YGaN2 (I-42d) by DFT-r2SCAN => formation energy -1.1 eV/atom
Cu₃Ag₃PbSn₃Si₆P₁₂ (R3m) by DFT-r2SCAN => formation energy -0.1 eV/atom
CuVF₆ (P1̄) by DFT-r2SCAN => formation energy -2.7 eV/atom
Zn₂AuInSn₂Te₈ (P4̄) by DFT-r2SCAN => formation energy -0.3 eV/atom
1T-NbTe₂ by vdW-DF3-opt2 => formation energy -0.4 eV/atom
YB₆ (Pm3̄m) by DFT-r2SCAN => formation energy -0.5 eV/atom
Gd₂Fe₃Ni₇ (P2/m) by DFT-r2SCAN => formation energy -0.2 eV/atom
Hg₃Mo₈Se₁₆ (R3m) by r²SCAN+rVV10 => formation energy -0.6 eV/atom
ScTaCo₂BiSb (I4̄) by DFT-r2SCAN => formation energy -0.4 eV/atom
KMn₂FeO₆ (Cmcm) by r²SCAN+U => formation energy -1.9 eV/atom
Lu₂SnS₅ (Pmmn) by DFT-r2SCAN => formation energy -1.6 eV/atom
ScWN₂ (P6₃/mmc) by DFT-r2SCAN => formation energy -1.2 eV/atom
Au₄Cd₃Zn (Im3̄m) by DFT-r2SCAN => formation energy -0.2 eV/atom
Ti2Nb2Te (P4/nmm) by r²SCAN+rVV10 => formation energy -0.3 eV/atom
AlSi₂P (R3m) by r²SCAN+rVV10 => formation energy -0.3 eV/atom
Bi2Sn2Te3 (R-3m) by r²SCAN+rVV10 => formation energy -0.2 eV/atom
Zr₂TiN₄ (I4̄2d) by r²SCANh => formation energy -1.6 eV/atom
V₂O₅ (Pnma) by r²SCAN+rVV10 => formation energy -2.5 eV/atom [experiment: V2O5 (Pmmn): formation enthalpy -373 kcal/mol, or -2.311 eV/atom (298 K)]
CuHgCdInS₄ (I4̄) by r²SCAN+rVV10 => formation energy -0.6 eV/atom
Zn₄In₁₅GaO₄N₁₆ (P1) by r²SCAN+rVV10 => formation energy -0.5 eV/atom
NbGe2 (P6222) by DFT-r2SCAN => formation energy -0.3 eV/atom [experiment: formation enthalpy -87.1 kJ/mol (hexagonal, 298 K, derived from disproportionation temperature and thermodynamic data)]
Pt₃Te₄ (P3̄m1) by r²SCAN+rVV10 => formation energy -0.4 eV/atom
InSb₂Se₄Cl (C2/m) by DFT-r2SCAN => formation energy -0.6 eV/atom
CuCdBeGaTe₄ (I4̄) by r²SCAN+rVV10 => formation energy -0.4 eV/atom